First-principles data

We ran transition-state theory on rev-vdW-DF2//r²SCAN+rVV10 on the reaction Ru(EtCp)(dmpd) → Ru(dmpd)* + EtCp* (Ru(EtCp)(dmpd) = (2,4-dimethylpentadienyl)(ethylcyclopentadienyl)ruthenium) at a full inhibitor layer of acetylacetone (enol) (bound by Hacac → C5H7O2* + ½ H2; 3.4 per nm²) on bare TiN(100) (1.78 nm² cell, gas at 10 Pa) (remark: not checked against measurements; a surface atom is drawn up, over an unknown barrier; from a constrained structure, not a true saddle; its electronic state is in doubt; with estimated vibrations) and found that its Arrhenius activation energy of the reaction from the adsorbed state (250 °C) is 5.66 eV, its log10 of the rate constant of the reaction from the adsorbed state in s⁻¹ (250 °C) is -40.7 and its log10 of the reaction probability per collision (250 °C) is -55.7.

When the reaction O-H* + Zr(NMe2)4 → O-Zr(NMe2)3* + HNMe2 (Zr(NMe2)4 = tetrakis(dimethylamido)zirconium) at a full inhibitor layer of acetic acid (bound by AcOH + OH* → C2H3O2* + H2O; 3.4 per nm²), less one molecule per cell, on a-SiO2 with a surface OH coverage of 4.1 per nm² (1.45 nm² cell) is calculated with optB88-vdW//r²SCAN+rVV10 (remark: not checked against measurements; one patch of a glass that a learned potential made; the slab has a lower form), the reaction energy (from the separated reactants to the adsorbed products) is -2.67 eV and the reaction energy (from the separated reactants to the separated products) is -1.68 eV.

When CO* → C* + O* on Rh(111) is calculated with RPBE//rev-vdW-DF2, the activation barrier from the adsorbed reactant is 3.04 eV and the energy of the transition state relative to the gas-phase reactant is 1.46 eV.

When ABC-type thermal ALD of IrSi (A = Ir(CH2CHCH2)(CO)3, B = Si2Cl6, C = H2) on Si-terminated IrSi(011) (cell axes b < a < c) (doses: 10 Pa for 2 s then 100 Pa for 10 s then 100 Pa for 10 s, with 5 s purges) is calculated with a mean-field microkinetic model on RPBE//rev-vdW-DF2 (worse than guessing on published processes) (remark: this model missed its lab check; growth from the precursor alone may be false; the model has no sink for the precursor's carbon, so any that stays limits growth; no growth of IrSi, with solid C favoured; that may be false, as this functional puts deposition too far uphill; not yet steady), the net Ir growth per cycle (100 °C) is 0.00 atoms/nm² and the net Si growth per cycle (100 °C) is 0.00 atoms/nm².

We ran TASK on r²SCAN geometries on Zr-doped In2O3 (Ia-3, 9.5×10²⁰ cm⁻³, 3.12% of In sites substituted) (periodic array of neutral dopants, site beside 6 O, at the undoped r2SCAN lattice, site symmetry 2, no spin-orbit coupling) (remark: the same calculation in HSE06 missed its lab check; another form is close in energy, and other methods may prefer it) and found that its theoretical change in the band gap on doping (between the host-like band edges) is 0.069 eV.

We ran DFT (r2SCAN) on a Ga atom (bonded to 5 O; 3.40 Å from the defect) at interstitial H (charge -1; as a hydroxyl; nearest metals Ga at 2.4 Å, Zn at 2.5 Å, Zn at 2.5 Å, Zn at 2.9 Å and Ga at 3.1 Å) in low-density a-InGaZnO4 (ρ = 5.53 g/cm³) (remark: such values missed their lab check; a learned potential made the glass; it may ionize in a larger cell; metals trap two of the electrons, and in HSE06 such forms are almost never as stable as charge +1; includes a lasting rearrangement of the glass; the sign means little, as η is near 1) and found that its quadrupole coupling C_Q of ⁷¹Ga is -14.2 MHz and its field-gradient asymmetry η is 0.96.

When polar o-Hf0.5Zr0.5O2 with 6.25% of the cations replaced by Ce (stress-free, one quasi-random Hf15Zr15Ce2O64 cell, lowest unconstrained path found for polarization reversal in 32 formula units) is calculated with r²SCAN+rVV10 (remark: not checked against measurements; its saddle is one of uniform reversal), the switching barrier is 49.7 meV per formula unit.

We ran transition-state theory on rev-vdW-DF2//r²SCAN+rVV10 on the reaction AsH2C(CH3)3(g) → AsHC(CH3)3* + H* (dissociative adsorption; AsHC(CH3)3 goes to the Al atom and H to the As atom) at two bonded surface atoms (bare Al and bare As) on bare AlAs(110) surface (1.36 nm² cell) (remark: r2SCAN+rVV10 missed its lab check on barriers) and found that its log10 of the rate constant of crossing the barrier in s⁻¹ (from the adsorbed state, 400 °C) is 4.9, its log10 of the rate constant of crossing the barrier in s⁻¹ (from the adsorbed state, 550 °C) is 6.4 and its log10 of the rate constant of crossing the barrier in s⁻¹ (from the adsorbed state, 700 °C) is 7.4.

We ran HSE06 on r²SCAN geometries on an O vacancy holding one H (charge 0; with one electron trapped on metals) in amorphous indium gallium zinc oxide with an atomic ratio of In:Ga:Zn = 2:3:1 (remark: not checked against measurements; a learned potential made the glass; such forms are almost never the stable ones; some sites may ionize in a larger cell) and found that its standard deviation of the whole ESR pattern from In, Ga and H hyperfine splittings (mean over 8 sites) is 253.0 mT, its standard deviation of the whole ESR pattern from In, Ga and H hyperfine splittings (lowest of 8 sites) is 65.4 mT, its standard deviation of the whole ESR pattern from In, Ga and H hyperfine splittings (highest of 8 sites) is 626.0 mT and its scatter (1σ) of the standard deviation of the whole ESR pattern from In, Ga and H hyperfine splittings (over 8 sites) is 192.9 mT.

We ran harmonic transition-state theory on optB88-vdW//rev-vdW-DF2 on *Mo(NH2)F6 → *MoF6 + *NH2 on β-Mo2N(001) (Mo/N-terminated) (remark: the same calculation in rev-vdW-DF2 missed its lab check on barriers; the barrier may be too low, as DFT didn't follow the whole path) and found that its log10 of the forward rate constant in s⁻¹ (200 °C) is 9.9, its log10 of the forward rate constant in s⁻¹ (300 °C) is 10.5, its log10 of the forward rate constant in s⁻¹ (400 °C) is 11.0 and its log10 of the backward rate constant in s⁻¹ (300 °C, per site at unit coverages) is 6.0.

We ran r²SCAN+rVV10//rev-vdW-DF2 on the reaction HCOOH* → COOH* + H* on Mo(110) precovered with 10.7 O per nm² (1.12 nm² cell) (remark: not checked against measurements; the layer rearranges into a lower form than its reference; the layer has a lower arrangement that the search missed) and found that its reaction energy (each species adsorbed separately) is -0.76 eV.

We ran r²SCAN+rVV10 on the reaction N-H* + PCl3 → N-PCl2* + HCl on amorphous Si3N4 with 4.3 NH2 and 4.3 NH per 100 Å² of surface (1.16 nm² cell) (remark: this method missed its lab check on barriers; its edge-sharing tetrahedra may be unusually reactive; one patch of a glass that a learned potential made; the adsorbed molecule has a nearly broken bond; the slab has a lower form) and found that its activation barrier (from the adsorbed state) is 0.47 eV.

We ran harmonic transition-state theory on RPBE//rev-vdW-DF2 on the reaction NHCH2CH2N* → NCH2CH2N* + H* on Al/Ni-terminated NiAl(110) and found that its log10 of the forward rate constant in s⁻¹ (200 °C) is 3.6, its log10 of the forward rate constant in s⁻¹ (300 °C) is 5.3, its log10 of the forward rate constant in s⁻¹ (400 °C) is 6.5 and its log10 of the backward rate constant in s⁻¹ (300 °C, per site at unit coverages) is 4.5.

When gaseous Si(OEt)3 (name: triethoxosilicon) is calculated with binary-encounter-Bethe (BEB) theory on Hartree-Fock orbitals with an ωB97M-V threshold (remark: not checked against measurements), the peak total electron-impact ionization cross section is 22.7 Å² and the electron energy at the peak of the ionization cross section is 82 eV.

When Al2O3 (aluminum oxide) in R-3c (corundum-type structure, in biaxial tension in (0001), equal strains in the plane, free along its normal) is calculated with DFT (r2SCAN), the distance between the Al-O neighbours that the load stretches most (at 0% biaxial strain) is 1.855 Å, the distance between the Al-O neighbours that the load stretches most (at 0.8% biaxial strain) is 1.865 Å, the distance between the Al-O neighbours that the load stretches most (at 2% biaxial strain) is 1.878 Å, the distance between the Al-O neighbours that the load stretches most (at 4% biaxial strain) is 1.903 Å, the distance between the Al-O neighbours that the load stretches most (at 6% biaxial strain) is 1.929 Å and the distance between the Al-O neighbours that the load stretches most (at 8% biaxial strain) is 1.957 Å.

We ran HSE06 ΔSCF on r²SCAN+rVV10 geometries on a surface Al atom (bonded to 3 N, and to N of the adsorbate; 0.1 Å below the adsorbate-free surface's top heavy atom) beside intact adsorbed aniline on clean AlN(10-10) surface (coverage 1.08 per nm²) (remark: its lab check passed, but had no case like this; its calibration, in a metal, may not carry over) and found that its core-level Al 2p3/2 binding energy (from the vacuum level of the adsorbate-free surface, calibrated to one measured line) is 77.75 eV.